Calculated properties

With G0W0 with the Bethe-Salpeter equation (from r2SCAN), we obtain for Ca7 Cd1 O8 (space group P4/mmm) a computed optical band gap (G0W0-BSE) of 3.85 eV and a computed exciton binding energy included in the optical gap of 0.31 eV. Calculations on M-SmTaO₄ with G0W0 with the Bethe-Salpeter equation (from r2SCAN) (remark: estimated for the indirect exciton, with the direct one at 5.48 eV; 4f levels left out) yield a computed optical band gap (G0W0-BSE) of 5.31 eV. Measurements on SmTaO4 (C2/c) find an optical gap of 3.68 eV (diffuse reflectance). With G0W0 with the Wannier-Mott model (from r2SCAN), we obtain for 15R-SiC (remark: estimated for the indirect exciton, with the direct one at 4.55 eV, and with the binding by the Wannier-Mott model) a computed optical band gap (G0W0-BSE) of 3.12 eV. Experimentally, it has a band gap of 3.0 eV (15R, indirect). Calculations on O31 Se16 (space group P1) with G0W0 with the Bethe-Salpeter equation (from r2SCAN) yield a computed optical band gap (G0W0-BSE) of 1.91 eV and a computed exciton binding energy included in the optical gap of 0.63 eV. With G0W0 with the Bethe-Salpeter equation (from r2SCAN), we obtain for Na5 Nd1 O4 (space group Immm) (remark: 4f levels left out) a computed optical band gap (G0W0-BSE) of 3.75 eV, an energy of the lowest-lying direct excitonic state at the G₀W₀+BSE level of 3.78 eV and a computed exciton binding energy included in the optical gap of 0.52 eV. With G0W0 with the Wannier-Mott model (from r2SCAN), we obtain for As2 Li3 Nd1 (space group P3̄m1) (remark: estimated for the indirect exciton, with the direct one at 1.65 eV, and with the binding by the Wannier-Mott model; 4f levels left out) a computed optical band gap (G0W0-BSE) of 0.87 eV. Calculations on rock-salt SrO (space group Fm-3m) with G0W0 with the Bethe-Salpeter equation (from r2SCAN) (remark: estimated for the indirect exciton, with the direct one at 5.27 eV) yield a computed optical band gap (G0W0-BSE) of 5.14 eV. When it is measured, the band gap is 5.8 eV. With G0W0 with the Wannier-Mott model (from r2SCAN), we obtain for Br1 Hf1 I1 N2 Zr1 (space group P2₁/m) (remark: with the binding by the Wannier-Mott model) a computed optical band gap (G0W0-BSE) of 3.05 eV.